First-principles data

compound & case & functional & remark & result \\
\hline
OH-terminated amorphous HfO2 (6.7 OH nm⁻²) & reaction [C2H5O]* + HfCl4 → Cl* + [C2H5O]HfCl3 at a full inhibitor layer of ethanol (bound by EtOH + OH* → C2H5O* + H2O; 5.9 per nm²), 1.19 nm² of surface per supercell & optB88-vdW//r2SCAN+rVV10 & not checked against measurements; from a constrained structure, not a true saddle; one patch of a glass that a learned potential made; the top may be a constrained point on the way into the layer & transition-state energy (relative to the separated reactants) -0.12 eV \\
amorphous SiO2 with 4.1 OH per nm² & reaction [C2H2N3]* + HfCp(NMe2)3 → NMe2* + [C2H2N3]Hf(C5H5)(NMe2)2 (HfCp(NMe2)3 = (cyclopentadienyl)tris(dimethylamido)hafnium) at a full inhibitor layer of 1,2,4-triazole (bound by triazole + OH* → C2H2N3* + H2O; 3.4 per nm²), less one molecule per cell,, 1.45 nm² cell & ωB97M-V//r2SCAN+rVV10 & not checked against measurements; a higher saddle may lie on the way; an unconfirmed saddle; one patch of a glass that a learned potential made; the slab has a lower form & transition-state energy (relative to the separated reactants) -0.47 eV; activation barrier (from the adsorbed state) 0.57 eV \\
clean ruthenium (0001) surface & reaction Ru(tmm)(CO)3 → C7H5O3Ru* + H* (by C-H scission; Ru(tmm)(CO)3 = tricarbonyl(trimethylenemethane)ruthenium) at a full inhibitor layer of 1-hexyne (bound by BuCCH → C6H9* + ½ H2; 6.3 per nm²), less one molecule per cell,, 1.57 nm² of surface per supercell & optB88-vdW//r2SCAN+rVV10 & not checked against measurements & transition-state energy (relative to the separated reactants) 2.28 eV; activation barrier (from the adsorbed state) 2.84 eV; shift of the transition-state energy by the inhibitor (inhibited less uninhibited surface, each at its best site) 5.00 eV; reaction energy (from the separated reactants to the adsorbed products) 2.07 eV \\
amorphous Si3N4 with 4.3 NH2 and 4.3 NH per nm² & reaction [C5H7O2]* + HfCp2Me2 → Me* + [C5H7O2]Hf(C5H5)2Me (HfCp2Me2 = bis(cyclopentadienyl)dimethylhafnium) at a full inhibitor layer of acetylacetone (enol) (bound by Hacac + NH2* → C5H7O2* + NH3; 3.4 per nm²), less one molecule per cell,, 1.16 nm² cell & ωB97M-V//r2SCAN+rVV10 & not checked against measurements; from a constrained structure, not a true saddle; its edge-sharing tetrahedra may be unusually reactive; one patch of a glass that a learned potential made; the slab has a lower form & transition-state energy (relative to the separated reactants) 3.67 eV; activation barrier (from the adsorbed state) 4.61 eV \\
clean tungsten (110) surface & reaction Mo(cht)(CO)3 → C10H7MoO3* + H* (by C-H scission; Mo(cht)(CO)3 = tricarbonyl(cycloheptatriene)molybdenum) at a full inhibitor layer of 3-hexyne (bound by hexyne → C6H9* + ½ H2; 3.4 per nm²), 1.48 nm² of surface per supercell & r2SCAN+rVV10 & not checked against measurements; the top may be a constrained point on the way into the layer & transition-state energy (relative to the separated reactants) 2.85 eV; shift of the transition-state energy by the inhibitor (inhibited less uninhibited surface, each at its best site) 8.96 eV \\
OH-terminated amorphous Al2O3 (7.2 OH nm⁻²) & reaction O-[C4H12NSi]* + Mo(NMe2)4 → O-Mo(NMe2)3* + [C4H12NSi]NMe2 (Mo(NMe2)4 = tetrakis(dimethylamido)molybdenum) at a full inhibitor layer of bis(dimethylamino)dimethylsilane (bound by SiMe2(NMe2)2 + H* → SiC4H12N* + C2H7N; 1.8 per nm²), less one molecule per cell,, 1.11 nm² of surface per supercell & optB88-vdW//r2SCAN+rVV10 & not checked against measurements; from a constrained structure, not a true saddle; one patch of a glass that a learned potential made; the slab has a lower form; the true top may be higher & transition-state energy (relative to the separated reactants) 1.07 eV \\
methyl-terminated OSG (SiCOH) with Me/Si = 1.0 (Si22C22O33H66 cell) & reaction Si-CH3 + H2O → Si-OH + CH4 of one molecule with one Si-CH3 bond, scission of one 1.84 Å bond chosen for its low-lying transition state, with 3 O and 1 C around the attacked silicon and 3 H and 1 Si around the leaving carbon, whose other bonds lie 111°, 111° and 112° from it & r2SCAN on r2SCAN+rVV10 geometries & barely checked against measurements; the glass is a bond-switching model; probably about 0.2 eV too low, to judge by coupled cluster on molecules & transition-state energy (relative to the free gas and the empty glass) 1.64 eV; activation barrier (from the molecule's lowest state beside the bond) 1.92 eV \\